DFT results

[r²SCAN-D4//ωB97X-D3(BJ)] the gas-phase dissociation TaCl5(C2H4) → TaCl4(C2H4) + Cl (remark: not checked against measurements): bond dissociation energy at 0 K = 3.48 eV
[B2GP-PLYP-D3(BJ)//ωB97X-D3(BJ)] gas-phase dissociation 1,2,4,5-C6H2F4 → C6HF4 (SMILES Fc1[c]c(F)c(F)cc1F) + H, parent molecule: 1,2,4,5-tetrafluorobenzene (remark: not checked against measurements): bond dissociation energy at 0 K = 5.04 eV
[B2GP-PLYP-D3(BJ)//ωB97X-D3(BJ)] gas-phase dissociation SiCl(OMe)2 → Si(OMe)2 + Cl (remark: not checked against measurements): bond dissociation energy at 0 K = 2.72 eV
[B2GP-PLYP-D3(BJ)//ωB97X-D3(BJ)] the gas-phase dissociation ZnMe(OiPr) → Zn(OiPr) + CH3 (remark: not checked against measurements): bond dissociation energy at 0 K = 3.14 eV